Computed values

DD-r2SCANH predicts that P substituting for Se (site 3 of 4) in In8Te3Se4S (P3m1) (1 in 12) has a calculated gap between filled and empty levels of 0.173 eV and a largest spin moment on one atom of 0.308 μB.

HSE12s predicts that Fe substituting for Ca in Ca2Ta2O7 (Fd-3m) (1 in 8) has a calculated gap between filled and empty levels of 3.084 eV, a net spin moment of the cell of 4 μB and a largest spin moment on one atom of 3.708 μB.